Computed values

compound, space group, system, method, remark, log₁₀ of the thermal-equilibrium defect concentration per lattice site at 400 °C at exact stoichiometry, base-10 logarithm of the equilibrium number of defects per lattice site at 400 °C in off-stoichiometric material with 0.2 at.% excess aluminum, base-10 logarithm of the equilibrium number of defects per lattice site at 400 °C in off-stoichiometric material with 0.2 at.% excess platinum
PtAl2, Fm-3m, "interstitial Pt, in an open site, not as a dumbbell, lowest such form found", RPBE + dilute-defect thermodynamics with r²SCAN vibrations, not checked against measurements, -5.2, -9.7, -2.5